DFT results

crystal; symmetry; experimental value; theory; shear modulus [GPa]; Young's modulus [GPa]
full-Heusler Fe2VAl; -; -; r2SCAN; 164; 400
tetragonal Sr6Pb2NF; P4/mmm; -; r2SCAN+rVV10; 34; 80
monoclinic FeF3; P2_1/m; -; r2SCAN+U; 36; 76
cubic Bi2Se3; Fd-3m; Bi2Se3 (rhombohedral, R-3m): Young's modulus = 58.6 GPa (298 K, 360 nm polycrystalline (001)-oriented film on sapphire, nanoindentation); r2SCAN+rVV10; 3; 7
tetragonal Fe3Co4Rh; P4/mbm; -; r2SCAN; 93; 241
trigonal Na2TeI6; P-31c; -; r2SCAN+rVV10; 7; 17
triclinic YBeSiBO6; P-1; -; r2SCAN; 112; 271
TiFe4Si3; P4/mmm; -; r2SCAN; 172; 423